According to r2SCAN+rVV10, NbMoSe₄ in P6̄m2 has a ratio of bulk to shear moduli (K/G) of 1.71, a longitudinal wave velocity of 3.59 km/s, a shear-wave speed cs of 2.06 km/s, a Debye sound velocity vD of 2.29 km/s, a Debye temperature of 245 K and a minimal lattice thermal conductivity (k_min) of 0.56 W m⁻¹ K⁻¹.

At the r2SCAN+U+rVV10 level, Cs₃FeBr₅ in I4/mcm shows a Fe atomic magnetic moment μ(Fe) of 3.54 μ_B.

At the r²SCAN level, Cu₆Zn₈Ga in R3̄ shows an imaginary part of the interband dielectric function at 0.5 eV of 73, an imaginary part of the interband dielectric function at 0.75 eV of 24, an imaginary part of the interband dielectric function at 1 eV of 10, an imaginary part of the interband dielectric function at 1.25 eV of 8.4, an imaginary part of the interband dielectric function at 1.5 eV of 18 and an imaginary part of the interband dielectric function at 2 eV of 15.

According to r2SCAN+rVV10, Sn₇F₁₆ in C2/c has a hydrostatic pressure coefficient of the energy gap of -106 meV/GPa, a computed derivative of the band gap with respect to ln V of 2.33 eV, a computed rate of change of the minimum vertical gap with the natural logarithm of volume of 2.37 eV and a bulk modulus of elasticity of 21.9 GPa.